Cd2SeTe(100) [P4/nmm, tetragonal], 4.2 Å film by SCAN+rVV10 (remark: doubtful: it includes the strain energy of another functional's geometry) -> surface energy per unit area 0.41 J/m2
MnSe [R-3m, rhombohedral], neutral V_Mn (7-fold site), 24-atom cell, Se-rich by MACE-MPA-0 (machine-learned potential) (remark: not the ground state) -> E_form -1.30 eV
W2B3 [Imm2, orthorhombic], neutral V_W (10-fold site), 25-atom cell, B-rich by rev-vdW-DF2 (remark: doubtful: it includes the strain energy of another functional's geometry) -> E_form 1.40 eV
Co4LaCaGe4(101) [P4/mmm, tetragonal], 7.4 Å film by r²SCAN -> E_vac − E_F 4.34 eV
CuAg3 [P4/nmm, tetragonal], Au_Ag (site 3 of 3), 1 in 24 by r²SCAN -> substitution energy -0.33 eV
Ru2B3 [P63/mmc, hexagonal], Se_B (6-fold site), 1 in 24 by HISS -> D(E) averaged from about 0.4 eV below to about 0.4 eV above E_F 0.124 states/eV per atom
SnMoTe4 [P-6m2], neutral Sn vacancy, 24-atom cell by HSE06 -> D(E) averaged from about 0.4 eV below to about 0.4 eV above E_F 0.274 states/eV per atom
CuCaO2 [P4/mmm, tetragonal], Si_Cu, 1 in 8 by r²SCAN -> substitution energy -4.60 eV
Cd3MgSeTe3 [R3m, rhombohedral], neutral V_Te (site 2 of 3), 32-atom cell, from the pure elements by PBEsol -> E_form 2.49 eV
AlZn2Pt5 [Pbam, orthorhombic], Pd_Pt (next to 1 Al, 7 Pt and 4 Zn), 1 in 20 by MACE-MPA-0 (machine-learned potential) -> substitution energy -0.07 eV
HgCu2GeSe3Te [Cm, monoclinic], Si_Ge, 1 in 4 by LDA -> D(E) averaged from about 0.4 eV below to about 0.4 eV above E_F 0.160 states/eV per atom
GaO(110) [Imm2, orthorhombic], 11.5 Å film by r²SCAN+rVV10 (remark: doubtful: it includes the strain energy of another functional's geometry) -> surface energy per unit area 2.22 J/m2
AgNa2SbBr6 [R3, rhombohedral], Te_Br (site 1 of 2), 1 in 24 by MACE-MPA-0 (machine-learned potential) -> substitution energy 1.73 eV
TiMo2Si5Ge [C2] by PBEsol -> enthalpy of formation -0.55 eV per atom
TiMn2S6 [P-3m1], neutral Ti-on-Mn antisite, 36-atom cell by r²SCAN+rVV10 -> net spin magnetic moment per cell 20.99 μB, largest local spin magnetic moment μ_spin 3.133 μB
Y2FeCo3Si4 [P-4m2], neutral Si vacancy (next to 2 Co, 2 Fe and 1 Si), 40-atom cell by PBEsol -> D(E) averaged from about 0.4 eV below to about 0.4 eV above E_F 0.681 states/eV per atom, electron spin polarization in an energy window around E_F -8.30 %, net spin magnetic moment per cell 3.147 μB, largest local spin magnetic moment μ_spin 1.597 μB
AlPd2 [Pnma, orthorhombic], Sb_Pd (site 2 of 2), 1 in 16 by HSE06 -> substitution energy 1.31 eV
Al4Pd5Mg [P4/mmm, tetragonal] by PBEsol -> incompressibility 146 GPa
TaTiMg [P4/nmm, tetragonal] by vdW-DF3-opt1 -> C33 85.10 GPa, C44 62.04 GPa, Poisson's ratio (Voigt–Reuss–Hill average) 0.278
monoclinic NbFeO4 [P2/c, monoclinic], neutral Nb_i, 24-atom cell, from the pure elements by r²SCAN (remark: doubtful: a label or description may not fit the structure that was computed) -> E_form -1.43 eV
GaZnAu6Ba2 [R-3m, rhombohedral], Cd_Ga, 1 in 4 by BEEF-vdW (remark: doubtful: it includes the strain energy of another functional's geometry) -> substitution energy 0.86 eV
CuCoRuTi3 [P4mm, tetragonal], Sc_Ti (next to 4 Co, 4 Ru and 6 Ti), 1 in 12 by PET-OMat-S (machine-learned potential) -> substitution energy 0.20 eV
FeLi2Br4 [Cmmm, orthorhombic] by HSE06 (remark: doubtful) -> calculated widest band gap in the vicinity of the Fermi level 3.327 eV
ZrTi4Co [P4/mmm], W substituting for Zr, 1 in 4 by PBEsol+DMFT -> largest local d moment surviving at long times in the paramagnet 0.289 μB, maximum short-time (τ = 0) d-shell moment 1.661 μB